DFT results

Ca2Pb2Te3S (space group I4/mmm) was studied in HSE06, where its volume equals 32 Å³ per atom.
A neutral O self-interstitial in Ba3HfFe2O9 (space group P-3m1) (supercell size: 30 atoms) was studied in r2SCAN, where its largest shift of a host atom equals 0.679 Å.
The (11-20) surface plane of SrIr2CuGa4 (space group R-3m) (slab thickness = 4.2 Å) was studied in r2SCAN, where its surface energy equals 1.1 J/m².
Cu4Si (space group I4/m) was studied in r2SCAN, where its density of states within about 0.4 eV of the Fermi level equals 0.243 states/eV per atom.